Computed values

crystal, case, theory, remark, result
diffusion of the W self-interstitial along the coincidence interface of tetragonal WSi2(110) with Ta-terminated WC-type TaN(0001), "4:9 surface unit cells, twist angle 0.2°, in-plane strain in TaN of 3.1% and 2.3%", DFT (PBEsol), "the same calculation in r2SCAN missed its lab check; an idealized interface; may depend on the cell's width; the defect's lowest form includes an antisite, and might come apart", E_segr vs the same defect in bulk WSi₂ (<0 = bound) -4.54 eV
amorphous ternary oxide containing indium and gallium in a mole ratio of 1 to 2, "O atom (bonded to 3 In; 3.10 Å from the defect) at an O vacancy (charge 0; the missing O was bonded to 3 Ga; nearest metals Ga at 1.4 Å, Ga at 1.6 Å, Ga at 2.3 Å, In at 3.2 Å and In at 3.7 Å)", LAK on r²SCAN geometries, such values missed their lab check; a learned potential made the glass; includes a lasting rearrangement of the glass, C_Q(¹⁷O) 5.16 MHz